Formula	Symmetry	System	Theory	Result
HgSnSe	P3m1, #156	119Sn Mössbauer parameters	r2SCAN+rVV10	isomeric shift of Sn referred to CaSnO₃ or SnO₂ 3.18 mm/s; Sn quadrupole splitting 0.35 mm/s; Sn-site Vzz -4.27 ×10²¹ V/m²; (Vxx − Vyy)/Vzz at the Sn site 0.00
Cu₂MnSnTe₂Se₂	C2, #5	-	r2SCAN+rVV10	bulk-to-shear modulus ratio 2.82; longitudinal sound velocity 3.83 km s⁻¹; shear-wave speed cs 1.88 km s⁻¹; average sound speed v_avg 2.11 km s⁻¹; characteristic Debye temperature Θ 212 K; minimum lattice thermal conductivity κ_min 0.48 W/(m K)
CsCdPuSe3	Cmcm	-	r2SCAN+rVV10	effective valence band density of states (300 K) 5.6e+19 cm^-3; energy separation to the next valence band of the same spin 0.03 eV; energy separation between the spin-up and spin-down valence-band maxima 1.23 eV
Ca₂Rh₅GaGe₂	P4/mbm, #127	-	r2SCAN	number of 4d electrons per rhodium atom in filled states 8.5; occupied Rh 4d band center relative to the Fermi level -2.46 eV; number of 4s electrons per gallium atom in filled states 1.2; occupied Ga 4s band center relative to the Fermi level -6.97 eV; number of 4p electrons per gallium atom in filled states 2.2; occupied Ga 4p band center relative to the Fermi level -3.09 eV
YVF₆	Fm-3m, #225	-	r2SCAN+U shifted to the HSE06 gap	E_onset (direct absorption, α = 10/μm) 7.59 eV; linear absorption coefficient (direct transitions, 589 nm) 0.00 per μm; ideal solar conversion efficiency of a 0.5 micron thick PV cell without phonon-assisted absorption 0.3 %
RbLiZnPo2	I-4m2	-	r2SCAN+rVV10 shifted to the HSE06 gap	calculated absorption onset relative to the band gap 0.07 eV; E_onset (direct absorption, α = 10/μm) 2.44 eV; linear absorption coefficient (direct transitions, 589 nm) 5.6 per μm; ideal solar conversion efficiency of a 0.5 micron thick PV cell without phonon-assisted absorption 29.9 %
LiCuZrS₃	P2₁/m, #11	-	r2SCAN	Li-site Vzz -0.078 ×10²¹ V/m²; (Vxx − Vyy)/Vzz at the Li site 0.13; magnitude of CQ(Li) 0.075 MHz; max. NQR freq. (Li) 0.038 MHz; Cu-site Vzz 1.75 ×10²¹ V/m²; (Vxx − Vyy)/Vzz at the Cu site 0.99
Cs₂HfW₃O₁₂	C2, #5	-	r2SCAN	Cs-site Vzz -1.90 ×10²¹ V/m²; (Vxx − Vyy)/Vzz at the Cs site 0.52; magnitude of CQ(Cs) 0.158 MHz; max. NQR freq. (Cs) 0.033 MHz; Hf-site Vzz -6.52 ×10²¹ V/m²; (Vxx − Vyy)/Vzz at the Hf site 0.11
BeC₄O₄·4H₂O	Cmcm, #63	-	r2SCAN+rVV10	hole effective mass along the a axis 3.4 mₑ; hole effective mass along the c axis 15 mₑ
CaZnSn	P63/mmc	-	HSE06	calculated energy gap 0.00 eV
Cs₂BeHfS₄	Fddd, #70	-	r2SCAN+rVV10	conduction-band effective mass 0.90 mₑ
CsTlNbCl₆	C2/c, #15	-	r2SCAN+rVV10	magnitude of the Nb spin magnetic moment with spin-orbit coupling 0.62 μB; total spin magnetic moment with spin-orbit coupling 1.00 μB per formula unit